Calculated properties

With r2SCAN+rVV10, we obtain for amorphous tin indium zinc oxide (Sn0.53In0.35Zn0.12O1.705) (remark: a learned potential made the glass) a material density of 6.674 g/cm3, a Young modulus of 120 GPa, a mean coordination of the cations of 5.66, a mean bond length of 2.097 Å and a ΔEf of -1.75 eV atom⁻¹.
With DFT (r2SCAN), we obtain for amorphous iron-cobalt-yttrium (60 at.% Fe, 30 at.% Co and 10 at.% Y) (remark: a learned potential made the glass) a material density of 7.414 g/cm3, an average coordination number Z of 12.5, a mean bond length of 2.668 Å and a ΔEf of 0.0544 eV atom⁻¹.
Calculations on amorphous Ga–As–Se–S (20 at.% Ga, 22 at.% As, 36 at.% Se and 22 at.% S) with r2SCAN+rVV10 (remark: a learned potential made the glass) yield a material density of 4.121 g/cm3, a Young modulus of 25.3 GPa, an average coordination number Z of 2.80, a mean bond length of 2.379 Å and a ΔEf of -0.326 eV atom⁻¹.
With DFT (r2SCAN), we obtain for amorphous Fe–Co–B (40 at.% Fe, 35 at.% Co and 25 at.% B) (remark: a learned potential made the glass) a material density of 7.673 g/cm3, an average coordination number Z of 12.1, a mean bond length of 2.413 Å and a ΔEf of -0.00803 eV atom⁻¹.
Calculations on amorphous Al0.38Si0.36La0.26Ox with a learned potential yield a mass density ρm of 3.712 g/cm3, an atomic density of 71.88 atoms/nm³ and an average cation CN of 4.933.
Calculations on amorphous Si-Zr-Al-O-N (cation ratio Si:Zr:Al = 66:22:12, N/(N+O) = 0.66) with r2SCAN+rVV10 (remark: a learned potential made the glass) yield a material density of 3.566 g/cm3, a Young modulus of 170 GPa, a mean coordination of the cations of 4.40, a mean bond length of 1.867 Å and a ΔEf of -1.81 eV atom⁻¹.
Calculations on amorphous In0.5Si0.3W0.2Ox with r2SCAN+rVV10 (remark: a learned potential made the glass) yield a material density of 5.523 g/cm3, a Young modulus of 70.2 GPa, a mean coordination of the cations of 5.05, a mean bond length of 1.965 Å and a ΔEf of -2.25 eV atom⁻¹.
Calculations on amorphous YSiTiOx (Y:Si:Ti = 87:8:5) with r2SCAN+rVV10 (remark: a learned potential made the glass) yield a material density of 4.953 g/cm3, a Young modulus of 114 GPa, a mean coordination of the cations of 6.04, a mean bond length of 2.246 Å and a ΔEf of -3.75 eV atom⁻¹.
With r2SCAN+rVV10, we obtain for amorphous Sn0.42In0.27Al0.25Ga0.06Ox (remark: a learned potential made the glass) a material density of 5.962 g/cm3, a Young modulus of 131 GPa, a mean coordination of the cations of 5.44, a mean bond length of 2.030 Å and a ΔEf of -2.11 eV atom⁻¹.
With r2SCAN+rVV10, we obtain for amorphous Hf62Y23Ti15 oxide (remark: a learned potential made the glass) a material density of 7.813 g/cm3, a Young modulus of 141 GPa, a mean coordination of the cations of 6.41, a mean bond length of 2.135 Å and a ΔEf of -3.72 eV atom⁻¹.
Calculations on amorphous In0.34Ga0.29Sn0.27Si0.1Ox with r2SCAN+rVV10 (remark: a learned potential made the glass) yield a material density of 5.902 g/cm3, a Young modulus of 113 GPa, a mean coordination of the cations of 5.28, a mean bond length of 2.022 Å and a ΔEf of -1.96 eV atom⁻¹.
Calculations on amorphous Si-O-N (N/(N+O) = 0.51) with r2SCAN+rVV10 (remark: a learned potential made the glass) yield a material density of 2.740 g/cm3, a Young modulus of 157 GPa, a mean coordination of the cations of 3.99, a mean bond length of 1.694 Å and a ΔEf of -1.85 eV atom⁻¹.